We ran MACE-MPA-0 (machine-learned potential) on InGa2Al2Sb5 [Imm2] (+2% biaxial strain in the (100) plane, other dimensions held) and found that its energy relative to the unstrained cell is 8.558 meV/atom and its mean in-plane stress, positive in tension is 2.114 GPa.

When TiNb2TaO8 [Pm] (biaxially strained by +2.4% in the (010) plane) is calculated with SevenNet-0 (machine-learned potential), the energy relative to the unstrained cell is 12.24 meV/atom and the mean in-plane stress, positive in tension is 6.687 GPa.

When MnCoNi2 [Pmmm] (-0.5% uniaxial strain along [001]) is calculated with CHGNet 0.3.0 (machine-learned potential), the energy relative to the unstrained cell is 0.143 meV/atom and the uniaxial stress, positive in tension is -0.788 GPa.

We ran EAM (force field) on ordered W0.8Mo0.2 [Fmmm] (biaxially strained by -0.5% in the (100) plane) and found that its energy relative to the unstrained cell is 1.380 meV/atom and its mean in-plane stress, positive in tension is -2.804 GPa.